DFT results

Compound  System  Method  Remark  Result
C on Si's site with added H near the interface of SiO2 on the polar faces of 4H-SiC  5.8 Å into the 4H-SiC from interface 1, the Si face, (0001), of 4H-SiC against SiO2  HSE06  one site in one model; the passivant doesn't stay bonded at the defect; not checked against measurements  passivation energy E$_{pass}$ vs. H$_{2}$ molecules at E$_{F}$ = E$_{v}$ + E$_{g}$/2 of 4H-SiC (exothermic if negative) 0.38 eV
addition reaction MoO$_{2}$I$_{2}$ + H$_{2}$ → MoH(O)(OH)I$_{2}$ in the gas phase  -  ωB97X-D3(BJ)  -  Δ‡S at 298 K and 1 bar (singlet PES, referenced to separated reactants) -111.3 J/(mol K); zero-point energy correction to the activation enthalpy from separated reactants (singlet pathway) 10.6 kJ/mol
reaction ClNO(g) → NCl(g) + O(g)  -  B2GP-PLYP-D3(BJ)//ωB97X-D3(BJ)  not checked against measurements  energy required to break the bond at T = 0 K 5.19 eV
bare Ru(0001)  reaction RuCpEt(CO)2 → Ru(C5H5)Et(CO)* + CO* (RuCpEt(CO)2 = dicarbonyl(cyclopentadienyl)(ethyl)ruthenium) at a full inhibitor layer of acetic acid (bound by AcOH → C2H3O2* + ½ H2; 7.6 per nm²), less one molecule per cell,, 1.57 nm² cell  r2SCAN+rVV10  not checked against measurements; a structure isn't fully relaxed; from a constrained structure, not a true saddle  transition-state level, with the zero of energy at the separated reactants 1.94 eV; energy barrier with respect to the adsorbed state 2.45 eV; ΔE$_{TS}$, inhibited minus uninhibited surface, each at its best site 5.11 eV
hydroxylated w-ZnO(0001) with 5.6 bridging OH nm⁻²  MoO2Cl2 adsorbed, simulation cell cross-section 1.08 nm²  HSE06-D3(BJ)//r2SCAN+rVV10  not checked against measurements; includes a rearrangement of the surface; the polar slab has an unscreened field  non-dissociative adsorption energy (negative if bound) -3.88 eV
free pair of neutral chromium and silver atoms  energetically lowest electronic state obtained  scalar-relativistic r2SCAN  -  HOMO energy at 0.6 Å -3.16 eV; HOMO energy at 0.7 Å -4.01 eV; HOMO energy at 0.8 Å -3.95 eV; HOMO energy at 0.9 Å -4.31 eV; HOMO energy at 1 Å -4.33 eV; HOMO energy at 1.1 Å -4.24 eV
(001)-oriented GaP (2×2 surface, H-covered)  reaction As4(g) → As4* (adsorption of a growth species), one H on each dimer, 1.18 nm² cell  rev-vdW-DF2//r2SCAN+rVV10  not checked against measurements  adsorption energy (negative if bound) -0.52 eV
free pair of neutral helium and osmium atoms  lowest state found, referenced to the free atoms  scalar-relativistic MP2  not checked against measurements  energy relative to the separated atoms at R = 0.1 Å 9336.7 eV; energy relative to the separated atoms at R = 0.125 Å 6374.7 eV; energy relative to the separated atoms at R = 0.15 Å 4547.2 eV; energy relative to the separated atoms at R = 0.2 Å 2515.2 eV; energy relative to the separated atoms at R = 0.25 Å 1527.9 eV; energy relative to the separated atoms at R = 0.3 Å 999.6 eV
B-doped tetragonal (P42/nmc) ZrO$_{2}$ with B on 6.25% of cation sites and compensating vacancies on 1.56% of O sites  no applied stress, one SQS realization with cell contents Zr$_{30}$B$_{2}$O$_{63}$  PBEsol  the same calculation in r2SCAN+rVV10 missed its lab check; the tetragonal cell is distorted, and is tetragonal only on average  relative energy with respect to the ferroelectric Pca2_1 phase -23.1 meV per formula unit
dissociation of an isolated SiFCl$_{2}$Br molecule into SiFCl$_{2}$ and Br⁻ upon capture of a free electron  -  r2SCAN-D4//ωB97X-D3(BJ)  not checked against measurements  minimum energy thermochemically required for the reaction at 0 K 0.62 eV
ZnO (P63mc) with Mo on 6.25% of the Zn sites (2.6×10²¹ cm⁻³)  periodic array of neutral dopants, at the undoped r2SCAN lattice, no spin-orbit coupling  LAK on r2SCAN geometries  not checked against measurements; one dopant per cell can't show mixed charge states  no. of mobile electrons per dopant atom 1
gaseous Ir(PF3)4⁺  cation of: tetrakis(trifluorophosphine)iridium  ωB97M-V//ωB97X-D3(BJ)  -  2S+1 (ground state) 1